{"compound": "gamma′-GaSe", "method": "HSE06+SOC", "undoped carriers of each sign (900 K) [per cm³]": 7.2e+14}
{"compound": "CuPtAsS2", "space_group": "Cmc21", "system": "electrons", "method": "HSE06+SOC", "Seebeck coefficient at 300 K (doping 1e+18 per cm³) [μV/K]": -424, "Seebeck coefficient at 300 K (doping 1e+19 per cm³) [μV/K]": -236, "Seebeck coefficient at 300 K (doping 1e+20 per cm³) [μV/K]": -104, "Seebeck coefficient at 300 K (doping 1e+21 per cm³) [μV/K]": -62}